- K₂Ru₄As₃P (Amm2): r²SCAN E_form -0.6 eV atom⁻¹
- UNi₂Ge₂ (I4/mmm): mBEEF E_form -0.4 eV atom⁻¹